Calculated properties

With r²SCAN, we obtain for HgZn2Se3 (space group Cc) a formation energy from the elements of -0.64 eV per atom.

With r²SCAN, we obtain for monoclinic LuScAl$_4$S$_8$ (space group C2/m) (same cell size and shape as LuScIn$_4$S$_8$) (remark: without LO-TO splitting) an ω$_{max}$(Γ) of 294 cm⁻¹.